Computed values

Ta2NbC2N (space group Cm) by r2SCAN+rVV10 (remark: doubtful: it includes the strain energy of another functional's geometry) → enthalpy of formation -0.65 eV per atom